DFT results

r2SCAN gives AuSnSr [P-6m2] a plasma frequency of 4.45 eV, an rms electron group velocity at EF of 8.22 ×10⁵ m/s, an interconnect figure of merit ρλ of 21.9 ×10⁻¹⁶ Ω m², a minimum plasma energy ħω_p of 3.65 eV, a highest plasma frequency ωp in any direction of 5.74 eV and a ρλ along the most favorable axis of 13.1 ×10⁻¹⁶ Ω m².

r2SCAN predicts that Fe3Nb4Si5 [Amm2] has a plasma frequency of 1.51 eV, an rms electron group velocity at EF of 1.83 ×10⁵ m/s, an interconnect figure of merit ρλ of 43.9 ×10⁻¹⁶ Ω m², a minimum plasma energy ħω_p of 1.25 eV, a highest plasma frequency ωp in any direction of 1.67 eV and a ρλ along the most favorable axis of 33.8 ×10⁻¹⁶ Ω m².

r2SCAN gives Mo2Pt [I41/amd] a plasma frequency of 4.74 eV, an rms electron group velocity at EF of 3.79 ×10⁵ m/s, an interconnect figure of merit ρλ of 9.02 ×10⁻¹⁶ Ω m², a minimum plasma energy ħω_p of 3.64 eV, a highest plasma frequency ωp in any direction of 5.20 eV and a ρλ along the most favorable axis of 7.64 ×10⁻¹⁶ Ω m².

r2SCAN gives N6Nb5 [P63/mcm] a plasma frequency of 2.74 eV, an rms electron group velocity at EF of 2.72 ×10⁵ m/s, an interconnect figure of merit ρλ of 18.7 ×10⁻¹⁶ Ω m², a minimum plasma energy ħω_p of 2.64 eV, a highest plasma frequency ωp in any direction of 2.95 eV and a ρλ along the most favorable axis of 15.6 ×10⁻¹⁶ Ω m².